First-principles data

r2SCAN+rVV10 run on non-crystalline Y2O3, reaction Y-O + H2O → Y-OH + H-O of one molecule with one Y-O bond, at one 2.49 Å bond picked as typical, with the attacked Y bonded to 5 O, and the leaving O to 4 Y at angles of 102°, 114° and 115° to the bond, in the product (remark: a learned potential made the glass; other bonds change too; the molecule falls apart with no barrier; the attacked bond doesn't fully break) finished: Y–O distance (attacked atom to leaving atom) = 2.96 angstrom, separation between the Y under attack and the incoming molecule's O = 2.49 angstrom, O–H distance (O from the molecule, H the transferred atom) = 1.53 angstrom, distance between the leaving-group oxygen and the transferring hydrogen = 0.99 angstrom
r2SCAN+rVV10 run on non-crystalline Y2Si2O7, reaction Y-O + H2O → Y-OH + H-O of one molecule with one Y-O bond, at one 2.37 Å bond picked as typical, with the attacked Y bonded to 7 O, and the leaving O to 1 Si and 2 Y at angles of 87° and 129° to the bond, at the transition state (remark: a learned potential made the glass; other bonds change too; the attacked bond doesn't fully break) finished: Y–O distance (attacked atom to leaving atom) = 2.73 angstrom, separation between the Y under attack and the incoming molecule's O = 2.40 angstrom, O–H distance (O from the molecule, H the transferred atom) = 1.09 angstrom, distance between the leaving-group oxygen and the transferring hydrogen = 1.35 angstrom